Simulation summary

Q: What does rev-vdW-DF2 give for AlH2(acac) adsorbed on Al/Rh-terminated RhAl(110) (acac: acetylacetonate)?
A: The shortest Al-Rh distance (adsorbate Al, surface Rh) is 2.44 Å, the shortest adsorbate-surface Al-Al bond length is 2.97 Å, the shortest H-Rh distance (adsorbate H, surface Rh) is 1.65 Å, the max. C-C bond length (adsorbate) is 1.49 Å, the intramolecular Al–O bond length of the adsorbed species is 1.83 Å and the intramolecular C–O bond length of the adsorbed species is 1.30 Å.

Task: estimate the rev-vdW-DF2 result for the AlH2F/Rh(111) adsorption system (remark: a bond is so stretched that an adsorbate may be little more than its pieces).
Answer: shortest Al-Rh distance (adsorbate Al, surface Rh) 2.44 Å, shortest H-Rh distance (adsorbate H, surface Rh) 1.61 Å and intramolecular Al–F bond length of the adsorbed species 1.66 Å